Q: What does GGA-PBEsol give for Sn 6-atom cluster on dimerized Si(100)-(2×1) carrying a single H on every dimer atom (lowest-lying isomer found, unreacted with the support) (remark: the same calculation in r2SCAN+rVV10 missed its lab check; the intact adatom is only metastable; rests on an intact structure that is metastable against reacting with the surface)?
A: The detachment energy of one atom to an isolated adatom is 2.28 eV.

Q: What does rev-vdW-DF2 give for Rh_5 on hydroxylated monoclinic HfO2(-111) (2.3 terminal, 2.3 bridging OH per nm²) (lowest-lying isomer found, unreacted with the support) (remark: the same calculation in r2SCAN+rVV10 missed its lab check; may include a change of the surface itself; rests on an intact structure that is metastable against reacting with the surface)?
A: The detachment energy of one atom to an isolated adatom is 1.43 eV.